4H-SiC(0001) with a HfRh overlayer by r2SCAN with HSE06 band edges (remark: this method failed its lab check) → Ec − EF at the interface 1.20 eV, EF − Ev at the interface 1.93 eV
amorphous SiZrO4 on GaN by r²SCAN (remark: a learned potential made the glass) → dielectric layer mass density 3.390 g/cm³, ε∞ of the gate dielectric 2.972
Pmn21 Cu2MgSiS4(110) on I41/amd YVO4(110) by r2SCAN+rVV10 with HSE06 band edges → valence band offset ΔEv (positive if lower in YVO₄) 3.35 eV, conduction band offset ΔEc (positive if lower in YVO₄) 2.01 eV
V₂AlC(0001) (P6₃/mmc)/SnWO₄(010) (Pnna) by r2SCAN+rVV10 with HSE06 band edges (remark: this method failed a lab check: a barrier's change between two metals on one substrate) → Ec − EF at the interface 0.37 eV, EF − Ev at the interface 1.41 eV
Sr₃SnO(100) (Pm3̄m)/HfO₂(001) (P4₂/nmc) by r2SCAN+rVV10 (remark: this method failed a lab check: work of separation) → ideal work of separation 1.80 J m-2
SrBi₂Ta₂O₉(100) (Cmc2₁)/FeS₂(100) (Pa3̄) by r2SCAN+rVV10 → ideal work of separation 1.72 J m-2, d_min (film–substrate) 2.05 angstrom, interface dipole (ID) 0.78 eV
InGaN₂(100) (Pmc2₁) [wurtzite (11-20)] grown on BaTiO₃(100) (P4mm) by r2SCAN+rVV10 with HSE06 band edges → valence band offset ΔEv (positive if lower in BaTiO₃) 1.19 eV, conduction band offset ΔEc (positive if lower in BaTiO₃) -0.50 eV
PtP₂(110) (Pa3̄) grown on InSb(110) (F4̄3m) by r2SCAN+rVV10 with HSE06 band edges → valence band offset ΔEv (positive if lower in InSb) -0.29 eV, conduction band offset ΔEc (positive if lower in InSb) 1.37 eV
YGe₃(010) (Cmcm)/ZnSb(100) (Pbca) by r2SCAN+rVV10 (remark: this method failed a lab check: work of separation) → ideal work of separation 1.35 J m-2
interface of Sr₀.₅Pb₀.₅Zr₀.₂₅Sn₀.₇₅O₃ with Sr₀.₅Pb₀.₅ZrO₃ grown on Sr₀.₅Pb₀.₅ZrO₃(001) by a dielectric-dependent hybrid+SOC → valence band offset ΔEv (positive if lower in Sr₀.₅Pb₀.₅ZrO₃) -0.347 eV, calculated Eg(Sr₀.₅Pb₀.₅Zr₀.₂₅Sn₀.₇₅O₃) 4.266 eV, calculated Eg(Sr₀.₅Pb₀.₅ZrO₃) 4.310 eV
6H-SiC(0001̄) with a MgIn overlayer by r²SCAN → energy per unit interface area 1.39 J m-2
MnAl(201) (P4/mmm)/BN(0001) (P6₃/mmc) by r2SCAN+rVV10 → d_min (film–substrate) 2.91 angstrom, interface dipole (ID) 0.91 eV
CuZn(110)/TiO₂(001) (brookite structure) interface by r2SCAN+rVV10 (remark: this method failed a lab check: a work of adhesion's change between two substrates) → ideal work of separation 0.93 J m-2, work of adhesion (capped at twice the metal surface energy) 0.93 J m-2, angle of contact 115 deg
ZnSnSb₂(110) (I4̄2d) grown on HgCdTe₂(100) (P4̄m2) [zincblende (110)], lattice match 2 by HSE06 (remark: not checked against measurements) → valence band offset ΔEv (positive if lower in HgCdTe₂) 0.58 eV, conduction band offset ΔEc (positive if lower in HgCdTe₂) 0.49 eV
AgInSe₂(103) (I4̄2d) grown on AgInS₂(103) (I4̄2d), lattice match 3 by r2SCAN+rVV10 with HSE06 band edges (remark: not checked against measurements) → valence band offset ΔEv (positive if lower in AgInS₂) 0.36 eV, conduction band offset ΔEc (positive if lower in AgInS₂) -0.21 eV
YB₆(110) (Pm3̄m)/BaSrTi₂O₆(100) (I4mm) [perovskite (110)] by r2SCAN+rVV10 with HSE06 band edges (remark: this method failed a lab check: a barrier's change between two metals on one substrate) → Ec − EF at the interface 0.42 eV, EF − Ev at the interface 2.88 eV